Computed values

formula; space group; case; method; remark; result
hexagonal Cu3Sn; No. 194; -; r2SCAN; -; "lattice constant a 5.510 angstrom; lattice constant c 4.278 angstrom"
rhombohedral Ti2V2W3; No. 166; (10-11) surface, d_slab = 3.7 Å; PBEsol; -; electron work function 3.67 eV
monoclinic Sr2NiPt5Ga8; No. 8; intermediate pair configuration; GAM; -; near-Fermi-level density of states (DOS, window half-width ≈ 0.4 eV) 0.422 states/eV per atom
Sr3Au2Sn; P4/mmm; (101) surface, 7.2 Å film; HSE06; doubtful: it includes the strain energy of another functional's geometry; surface energy σ 0.64 J/m2